First-principles data

Q: What does DFT-r2SCAN give for orthorhombic CdZnTeI₂ [Imm2, orthorhombic]?
A: The net magnetic moment is 0.00 μB per atom.